Within rev-vdW-DF2, Bi2RuFeO6 (Pmm2, #25) (remark: doubtful) is found to have a maximum first-shell bond length around oxygen of 2.267 Å.